Computed values

Compound; System; Functional; Remark; Gallium-71 quadrupolar coupling C_Q [MHz]; Asymmetry parameter η of the electric field gradient tensor
reduced-density amorphous InGaZnO4 (ρ = 5.24 g cm⁻³); "Ga atom (neighbours O at 1.84, 1.85 and 1.95 Å; H at 1.57 Å; nearest metal Ga at 3.10 Å; 1.57 Å from the defect) at an O vacancy holding one H (charge +1; as H on metal; the missing O was bonded to 2 Ga and 1 Zn; nearest metals Ga at 1.9 Å, Zn at 2.7 Å, Ga at 3.1 Å, Zn at 3.2 Å and Ga at 3.3 Å)"; HSE06 on r²SCAN geometries; "such values missed their lab check; a learned potential made the glass; the sign means little, as η is near 1"; 20.3; 0.98